First-principles data

Task: estimate the r2SCAN result for a Si₂O≡Si• centre near the interface of SiO2 on Si0.75Ge0.25(001) pseudomorphically strained to Si (0.7 Å into the Si0.75Ge0.25 from interface 2, total charge 0, reaction: Si• + HF → Si-F + H) (remark: one path at one site in one model; not checked against measurements).
Answer: E(separated products) − E(separated reactants) 0.17 eV

Q: What does HISS give for a Si dangling bond (backed by two Si and one O) near the interface of SiO2 on Si(001) under 1.5% biaxial compression (0.7 Å into the Si from interface 2, total charge 0, reaction: Si• + H2 → Si-H + H) (remark: one path at one site in one model; the same calculation in HSE06 missed its lab check)?
A: The E(separated products) − E(separated reactants) is 1.17 eV.

Q: What does r2SCAN give for an N dangling bond (backed by two Ga and one Al) near the interface of Si3N4 on the polar faces of Al0.25Ga0.75N (0.9 Å into the Al0.25Ga0.75N from interface 2, the N face, (000-1), of Al0.25Ga0.75N against Si3N4, total charge 0, reaction: N• + H2 → N-H + H) (remark: one path at one site in one model; not checked against measurements)?
A: The E(separated products) − E(separated reactants) is -0.14 eV.